First-principles data

Within GGA-PBEsol, a Tl atom occupying a Rb lattice site (site 1 of 2) in Rb2LiVCl6 [R-3m] (sublattice concentration 1/8) is found to have a mean density of states in a window of roughly ±0.4 eV centred on EF of 0.401 states/eV per atom, a DOS spin polarization near EF of 100 %, a net spin magnetization integrated over the cell of 8 μ_B and a maximum local spin moment of 1.805 μ_B.
Within GGA-PBEsol, PdAg5Sn2 [P3m1] is found to have a mean density of states in a window of roughly ±0.4 eV centred on EF of 0.333 states/eV per atom.
Pt2Ge [I4/mmm] was studied in HSEsol, where its mean density of states in a window of roughly ±0.4 eV centred on EF equals 0.231 states/eV per atom.
Within vdW-DF3-opt1, Pb substituting for Si in CaCu6Si2 [P4/mmm] (1 in 8) is found to have a mean density of states in a window of roughly ±0.4 eV centred on EF of 0.301 states/eV per atom.
Within HSE, Sr2RhPt3Si4 [P-4m2] is found to have a mean density of states in a window of roughly ±0.4 eV centred on EF of 0.364 states/eV per atom.
Within DFT-LDA, Mn2FeGe3 [Cmmm] is found to have a mean density of states in a window of roughly ±0.4 eV centred on EF of 0.679 states/eV per atom, a DOS spin polarization near EF of -11.25 % and a maximum local spin moment of 1.876 μ_B.
Within DFT-LDA, a Pb atom occupying a Ga lattice site (site 3 of 4) in Ga4AlN2P3 [R3m] (sublattice concentration 1/12) is found to have a mean density of states in a window of roughly ±0.4 eV centred on EF of 0.175 states/eV per atom.
Within GGA-PBEsol, ScNi7 [P-6m2] is found to have a mean density of states in a window of roughly ±0.4 eV centred on EF of 1.335 states/eV per atom, a DOS spin polarization near EF of -39.52 % and a maximum local spin moment of 0.455 μ_B.
Ni4Au2Sn7 [C2/m] was studied in vdW-DF3-opt1, where its mean density of states in a window of roughly ±0.4 eV centred on EF equals 0.392 states/eV per atom.
Sc5Ir6Sn [C2/m] was studied in HSE, where its mean density of states in a window of roughly ±0.4 eV centred on EF equals 0.220 states/eV per atom.
PtPb3Bi [P42/mnm] was studied in GGA-PBEsol, where its mean density of states in a window of roughly ±0.4 eV centred on EF equals 0.424 states/eV per atom.
NbTi2Si3C6 [P3m1] was studied in r²SCAN+rVV10, where its mean density of states in a window of roughly ±0.4 eV centred on EF equals 0.247 states/eV per atom.
Within r²SCAN+SOC, a neutral Au vacancy defect (site 3 of 3) in TaAu5 [P4/mmm] (24-site supercell) is found to have a mean density of states in a window of roughly ±0.4 eV centred on EF of 0.472 states/eV per atom.
A C atom occupying a N lattice site in BaCo2N2 [I4/mcm] (sublattice concentration 1/12) was studied in SOGGA11, where its mean density of states in a window of roughly ±0.4 eV centred on EF equals 0.358 states/eV per atom.
Within SG4, a Hg atom occupying a Ga lattice site in LaRh3Ga2 [P6/mmm] (doped with 16.7% mercury) is found to have a mean density of states in a window of roughly ±0.4 eV centred on EF of 0.546 states/eV per atom.
A Cd atom occupying a Ni lattice site in Ni2In3 [P-3m1] (sublattice concentration 1/12) was studied in r²SCAN, where its mean density of states in a window of roughly ±0.4 eV centred on EF equals 0.304 states/eV per atom.
Hf substituting for Y (site 1 of 2) in YSi3 [I4/mmm] (25% Hf) was studied in WC, where its mean density of states in a window of roughly ±0.4 eV centred on EF equals 0.417 states/eV per atom.
Within OFR2, a Bi atom occupying a Sb lattice site in Y4Sb3 [I-43d] (sublattice concentration 1/12) is found to have a mean density of states in a window of roughly ±0.4 eV centred on EF of 0.918 states/eV per atom.
Within WC, an In atom occupying a Sn lattice site (site 1 of 2) in ordered Sn0.2Ge0.8 [Cm] (sublattice concentration 1/6) is found to have a mean density of states in a window of roughly ±0.4 eV centred on EF of 0.138 states/eV per atom.
A C atom occupying a N lattice site in V3Ga2N [P4132] (doped with 25% carbon) was studied in vdW-DF3-opt2, where its mean density of states in a window of roughly ±0.4 eV centred on EF equals 0.622 states/eV per atom.
Within HSE, a neutral Cu vacancy (site 1 of 2) in SrCu [Pnma] (32-atom cell) is found to have a mean density of states in a window of roughly ±0.4 eV centred on EF of 0.491 states/eV per atom.
A neutral Pd vacancy defect in Co2PdAl3 [P4/mmm] (24-site supercell) was studied in MVS, where its mean density of states in a window of roughly ±0.4 eV centred on EF equals 0.442 states/eV per atom.
Ca2ScAg3 [P4/mmm] was studied in r²SCAN+D3(BJ), where its mean density of states in a window of roughly ±0.4 eV centred on EF equals 0.679 states/eV per atom.
A La atom occupying a Ba lattice site (14-fold site) in Ba5Bi3 [P63/mcm] (sublattice concentration 1/20) was studied in HSE, where its mean density of states in a window of roughly ±0.4 eV centred on EF equals 0.418 states/eV per atom.
Within LAK, MgTaRu2 [Fm-3m] is found to have a mean density of states in a window of roughly ±0.4 eV centred on EF of 0.718 states/eV per atom.
Cu8P [I4/mmm] was studied in DFT-LDA, where its mean density of states in a window of roughly ±0.4 eV centred on EF equals 0.320 states/eV per atom.
Within r²SCAN+rVV10, PdAg5 [Cmmm] is found to have a mean density of states in a window of roughly ±0.4 eV centred on EF of 0.258 states/eV per atom.
Within mTASK, a neutral P vacancy defect (next to 1 Nb, 4 P and 4 Ta) in ordered Ta0.5Nb0.5SiP [P4mm] (24-site supercell) is found to have a mean density of states in a window of roughly ±0.4 eV centred on EF of 0.210 states/eV per atom.
Within MS-PBEl, a neutral Ag vacancy (site 2 of 2) in Pd5Ag4Zn [P4/mmm] (40-atom cell) is found to have a mean density of states in a window of roughly ±0.4 eV centred on EF of 0.533 states/eV per atom.
Within r²SCAN+SOC, a Sb atom occupying a Sn lattice site (8-fold site) in BaPtSn3 [I4mm] (sublattice concentration 1/15) is found to have a mean density of states in a window of roughly ±0.4 eV centred on EF of 0.314 states/eV per atom.
Within HSEsol, a neutral W vacancy defect (next to 4 Ge and 6 Si) in ordered W0.5Mo0.5Ge0.25Si1.75 [P4mm] (48-site supercell) is found to have a mean density of states in a window of roughly ±0.4 eV centred on EF of 0.113 states/eV per atom.
Within TPSS, a neutral Al-on-Ti antisite in Ti2Al5 [I4/mmm] (35-site supercell) is found to have a mean density of states in a window of roughly ±0.4 eV centred on EF of 0.650 states/eV per atom.